First-principles data

NbVP2 (Imm2) | DFT-PBEsol (remark: doubtful) | density of states N(E) averaged over approximately E_F ± 0.2 eV 0.222 states/eV per atom
TaMoCSi (R3m), +0.8% isotropic strain within the (0001) plane | MS2 | density of states N(E) averaged over approximately E_F ± 0.2 eV 0.780 states/eV per atom | average v_F 3.758 10⁵ m/s
InBP2 (P3m1), +2% [0001] uniaxial strain | DFT-PBEsol | density of states N(E) averaged over approximately E_F ± 0.2 eV 0.184 states/eV per atom | average v_F 4.173 10⁵ m/s | E_strain 4.907 meV atom⁻¹ | tension-positive uniaxial stress 4.160 GPa
beta-TiCl3 (P63/mcm) | DFT-PBE (remark: doubtful) | density of states N(E) averaged over approximately E_F ± 0.2 eV 0.569 states/eV per atom | electron spin polarization in an energy window around E_F 67.49 %
HfZr2TiSi4 (Pmm2) | PW91 | density of states N(E) averaged over approximately E_F ± 0.2 eV 0.416 states/eV per atom
MnFe2Pt (Pmm2), uniaxial [010] strain of +3%, laterally clamped | revTPSS | density of states N(E) averaged over approximately E_F ± 0.2 eV 0.746 states/eV per atom | electron spin polarization in an energy window around E_F -47.02 % | largest atomic spin magnetic moment 3.509 μB
MnFe2Co (C2/m), -3.6% [100] uniaxial strain | LDA (VWN) | density of states N(E) averaged over approximately E_F ± 0.2 eV 1.217 states/eV per atom | electron spin polarization in an energy window around E_F 27.38 % | largest atomic spin magnetic moment 2.332 μB
TaPt2Te6 (C2/m) | DFT (LDA) | density of states N(E) averaged over approximately E_F ± 0.2 eV 0.516 states/eV per atom
Ru2CoNi (P2/m) | DFT-PBE | density of states N(E) averaged over approximately E_F ± 0.2 eV 1.221 states/eV per atom | average v_F 3.647 10⁵ m/s | electron spin polarization in an energy window around E_F -10.80 % | largest atomic spin magnetic moment 1.154 μB
Ga3Ge2 (P4/mbm), fixed Hf3Ge2 cell | DFT-PBEsol (remark: doubtful) | density of states N(E) averaged over approximately E_F ± 0.2 eV 0.483 states/eV per atom
ZrTiMo2Si4 (Pmm2), +1% [001] uniaxial strain | DFT-PBEsol | density of states N(E) averaged over approximately E_F ± 0.2 eV 0.616 states/eV per atom
ordered Al0.5Ga0.5 (P4/mmm), at a pressure of 4 GPa | DFT-PBE (remark: doubtful) | density of states N(E) averaged over approximately E_F ± 0.2 eV 0.368 states/eV per atom
CsCu4Se3 (P4/mmm) | DFT-PBE | density of states N(E) averaged over approximately E_F ± 0.2 eV 0.482 states/eV per atom
GaAlS3 (Imma) | optB88-vdW | density of states N(E) averaged over approximately E_F ± 0.2 eV 0.119 states/eV per atom
tetragonal BaFe2As2 (I4/mmm), -1.5% biaxial strain in the (001) plane | r2SCAN+rVV10 (remark: doubtful) | density of states N(E) averaged over approximately E_F ± 0.2 eV 0.662 states/eV per atom
Li2LaIn (Fm-3m) | PBEsol+D3(BJ) | density of states N(E) averaged over approximately E_F ± 0.2 eV 0.250 states/eV per atom | average v_F 3.613 10⁵ m/s
Hf2TaC3 (P-3m1), fixed Hf2ZrC3 cell | DFT-PBEsol | density of states N(E) averaged over approximately E_F ± 0.2 eV 0.240 states/eV per atom
PdCo2MnNi4 (P-4m2) | DFT-PBEsol | density of states N(E) averaged over approximately E_F ± 0.2 eV 1.364 states/eV per atom | electron spin polarization in an energy window around E_F -39.30 % | largest atomic spin magnetic moment 2.943 μB
Li2Y (Fd-3m) | DFT-PBE | density of states N(E) averaged over approximately E_F ± 0.2 eV 0.928 states/eV per atom | Voigt–Reuss–Hill shear modulus 10.40 GPa | VRH-averaged elastic modulus E 27.54 GPa | C11 41.43 GPa | C12 18.48 GPa | C44 9.73 GPa
HfTa2C3 (I4/mmm), -0.8% [100] uniaxial strain | DFT-r2SCAN | density of states N(E) averaged over approximately E_F ± 0.2 eV 0.271 states/eV per atom
PdPtTe2 (P-3m1) | DFT-PBEsol | density of states N(E) averaged over approximately E_F ± 0.2 eV 0.514 states/eV per atom | Voigt–Reuss–Hill shear modulus 22.53 GPa | VRH-averaged elastic modulus E 63.77 GPa | C11 160.1 GPa | C12 121.2 GPa | C13 95.25 GPa
Ta3NbP4 (Pmm2) | DFT-PBEsol | density of states N(E) averaged over approximately E_F ± 0.2 eV 0.177 states/eV per atom
PrY (R-3m) | DFT-r2SCAN (remark: not the ground state) | density of states N(E) averaged over approximately E_F ± 0.2 eV 3.134 states/eV per atom | average v_F 1.298 10⁵ m/s | electron spin polarization in an energy window around E_F 61.34 % | largest atomic spin magnetic moment 2.183 μB
HfMoN2 (P-6m2), on the lattice of HfZrN2 | DFT-r2SCAN (remark: doubtful: the average over energy may be far from the value at the Fermi level itself, and can even change the other way) | density of states N(E) averaged over approximately E_F ± 0.2 eV 0.701 states/eV per atom